Computed values

Task: estimate the r²SCAN ΔSCF result for F on O's site in monoclinic HfO2 (P21/c) (charge +1, on the O site with 3 Hf at 2.04 to 2.14 Å, atom: Hf with 6 O at 2.04 to 2.22 Å and 1 F at 2.18 Å, 2.2 Å from the defect) (remark: such values missed their lab check, which had only other elements; the frozen core may make Hf's shifts 10 to 20% too large).
Answer: Hf 4f core-level shift relative to the perfect crystal 0.54 eV, initial-state contribution to the Hf 4f core-level shift relative to the perfect crystal 0.52 eV and ΔEB(Hf 4f) due to final-state effects (vs. the pristine host) 0.02 eV